Formula & Case & Theory & Remark & Length of the breaking Si-Cl bond in the transition state [angstrom] & Magnitude of the TS imaginary frequency with the slab atoms held fixed [cm^-1] & net atomic Bader charges summed over the adsorbate in the transition state [e] & ZPE correction to the forward barrier [eV] \\
\hline
splitting of surface-bound SiH2Cl2 into surface-bound SiH2Cl and one chlorine adatom on the Si termination of C54-TiSi2(111) precovered with CH3CH(CH3)O at an areal density of 4.4 nm⁻² & 1.36 nm² cell & rev-vdW-DF2 & the layer has a lower arrangement that the search missed; the surface itself rearranges; counts from the reactant's rearranged layer; the top may be too high, as its layer is in a higher form than the reactant's; the search may have missed a lower arrangement of the layer; getting through the layer probably has a higher barrier & 2.57 & 47 & -1.08 & -0.06 \\